DFT results

hexagonal Pt<sub>2</sub>Te in P6<sub>3</sub>/mmc; r²SCAN; density of states within about 0.2 eV of the Fermi level 0.470 states/eV per atom; Drude plasma energy (mean over directions) 6.212 eV; Drude plasma energy (in the basal plane) 5.694 eV; Drude plasma energy (along c) 7.135 eV; resistivity times mean free path, ρλ (mean over directions) 10.45 10⁻¹⁶ Ω m²; resistivity times mean free path, ρλ (in the basal plane) 12.47 10⁻¹⁶ Ω m²
tetragonal CaPd<sub>3</sub>B in P4mm; r²SCAN+rVV10; density of states within about 0.2 eV of the Fermi level 0.342 states/eV per atom
hexagonal TaRuCo in P6<sub>3</sub>/mmc, uniaxial ε_[0001] = +3%, ε<sub>⊥</sub> = 0; v2-sregTM; density of states within about 0.2 eV of the Fermi level 0.645 states/eV per atom
cubic Ca<sub>3</sub>Y in Pm-3m; r²SCAN; density of states within about 0.2 eV of the Fermi level 1.377 states/eV per atom; mean Fermi velocity 2.988 10⁵ m/s; Drude plasma energy (mean over directions) 3.501 eV; resistivity times mean free path, ρλ (mean over directions) 16.75 10⁻¹⁶ Ω m²
orthorhombic VPd<sub>2</sub> in Immm, -2.4% uniaxial strain parallel to [001]; mBEEF; density of states within about 0.2 eV of the Fermi level 0.798 states/eV per atom; mean Fermi velocity 4.188 10⁵ m/s; energy relative to the unstrained cell 4.753 meV/atom; uniaxial stress, positive in tension -3.918 GPa
Hf5ZrGa2N2 in Amm2, on the lattice of ZrV5Ga2N2; rev-vdW-DF2; density of states within about 0.2 eV of the Fermi level 0.531 states/eV per atom
tetragonal Mg<sub>2</sub>ScPd<sub>3</sub> in P4/mmm; HSE12; density of states within about 0.2 eV of the Fermi level 0.244 states/eV per atom
trigonal Sn<sub>2</sub>S<sub>2</sub>SeTe in P3m1; rVV10; density of states within about 0.2 eV of the Fermi level 0.296 states/eV per atom; shear modulus (Hill average) 12.50 GPa; Young's modulus (Hill average) 33.24 GPa; elastic constant C11 74.64 GPa; elastic constant C12 33.64 GPa; elastic constant C13 20.00 GPa
monoclinic Ba<sub>2</sub>CaNbS<sub>6</sub> in C2/m; HSE06; density of states within about 0.2 eV of the Fermi level 0.658 states/eV per atom
tetragonal FePdPt<sub>2</sub> in P4/mmm, uniaxial ε_[110] = +1.5%, ε<sub>⊥</sub> = 0; N12; density of states within about 0.2 eV of the Fermi level 1.153 states/eV per atom; mean Fermi velocity 2.661 10⁵ m/s; largest spin moment on one atom 3.052 μB; energy relative to the unstrained cell 3.252 meV/atom; uniaxial stress, positive in tension 5.003 GPa
rhombohedral Zr<sub>2</sub>V<sub>3</sub>Ir in R-3m; mBEEF; density of states within about 0.2 eV of the Fermi level 0.638 states/eV per atom
PtTe in R-3m, -0.8% biaxial strain in the (0001) plane; r²SCAN+D3(BJ); density of states within about 0.2 eV of the Fermi level 0.439 states/eV per atom; mean Fermi velocity 8.329 10⁵ m/s; energy relative to the unstrained cell 1.482 meV/atom; mean in-plane stress, positive in tension -1.325 GPa
GeSiC in P3m1, at 9 GPa; LDA; density of states within about 0.2 eV of the Fermi level 0.189 states/eV per atom
CoSn2 in I4/mcm, +2.4% uniaxial strain along [100], other dimensions held; r²SCAN; density of states within about 0.2 eV of the Fermi level 0.451 states/eV per atom; energy relative to the unstrained cell 6.992 meV/atom; uniaxial stress, positive in tension 5.034 GPa
monoclinic Ag<sub>2</sub>In<sub>2</sub>Se<sub>3</sub>S in Pm; optB86b-vdW; density of states within about 0.2 eV of the Fermi level 0.059 states/eV per atom
tetragonal Ag<sub>3</sub>TiAl<sub>4</sub> in P4/mmm, in the unit cell of Ag<sub>3</sub>CoAl<sub>4</sub>; GGA-PBEsol; density of states within about 0.2 eV of the Fermi level 0.309 states/eV per atom
SrCu2 in I41/amd; r²SCAN+SOC; density of states within about 0.2 eV of the Fermi level 0.408 states/eV per atom
hexagonal CdMoN<sub>2</sub> in P6<sub>3</sub>mc; MS1; density of states within about 0.2 eV of the Fermi level 0.139 states/eV per atom
tetragonal Mg<sub>4</sub>ScAg in P4/mmm; HSE06; density of states within about 0.2 eV of the Fermi level 0.461 states/eV per atom
Pb4Ge3Sn in R3m; HSE12; density of states within about 0.2 eV of the Fermi level 0.127 states/eV per atom
hexagonal AuInSn in P6<sub>3</sub>mc; AM05; density of states within about 0.2 eV of the Fermi level 0.436 states/eV per atom
trigonal HfNb<sub>2</sub>Te<sub>6</sub> in P-31m; rVV10; density of states within about 0.2 eV of the Fermi level 0.683 states/eV per atom
Zr2CuAs4 in P-4m2, +0.75% biaxial strain in the (001) plane; r²SCAN+SOC; density of states within about 0.2 eV of the Fermi level 0.216 states/eV per atom; energy relative to the unstrained cell 0.961 meV/atom; mean in-plane stress, positive in tension 1.246 GPa
rhombohedral nickel carbide, +2% uniaxial strain parallel to [11-20]; BEEF-vdW; density of states within about 0.2 eV of the Fermi level 0.654 states/eV per atom; energy relative to the unstrained cell 1.711 meV/atom; uniaxial stress, positive in tension 2.776 GPa
monoclinic Co<sub>2</sub>Fe in C2/c, +1.2% uniaxial strain parallel to [010]; r²SCAN; density of states within about 0.2 eV of the Fermi level 0.855 states/eV per atom; spin polarisation near the Fermi level -71.84 %; largest spin moment on one atom 2.817 μB
monoclinic PdAu<sub>4</sub>Sn in C2/m, (010) in-plane biaxial strain of +2.25%; r²SCAN+SOC; density of states within about 0.2 eV of the Fermi level 0.331 states/eV per atom; energy relative to the unstrained cell 4.638 meV/atom; mean in-plane stress, positive in tension 1.673 GPa
MgIrSb in F-43m; HSE06; density of states within about 0.2 eV of the Fermi level 0.474 states/eV per atom; mean Fermi velocity 8.686 10⁵ m/s
Pb5GeSn4 in I-4m2, at 4 GPa; HSE06; density of states within about 0.2 eV of the Fermi level 0.107 states/eV per atom
cubic RuCuP in F-43m, in the unit cell of RuPdP; SCAN; density of states within about 0.2 eV of the Fermi level 0.505 states/eV per atom; mean Fermi velocity 6.150 10⁵ m/s
tetragonal TaSi in I4<sub>1</sub>/amd, in the unit cell of TaAl; optB88-vdW; density of states within about 0.2 eV of the Fermi level 0.754 states/eV per atom; mean Fermi velocity 4.348 10⁵ m/s
ZrNb2Mo3 in P4/mmm; r²SCAN+SOC; density of states within about 0.2 eV of the Fermi level 1.001 states/eV per atom
orthorhombic LiAgCu in Imm2; r²SCAN; density of states within about 0.2 eV of the Fermi level 0.258 states/eV per atom; Drude plasma energy (mean over directions) 7.337 eV; resistivity times mean free path, ρλ (mean over directions) 9.909 10⁻¹⁶ Ω m²